Simulation summary

NiRhIr$_2$ (P4/nmm), wavelength: 633, thickness: 10 by r2SCAN meta-GGA => chroma 1, flat-surface absorptance averaged over the solar spectrum 23 %, VLT of a 10 nm film 8 %, width of the photon-energy range with indefinite permittivity 0.00 eV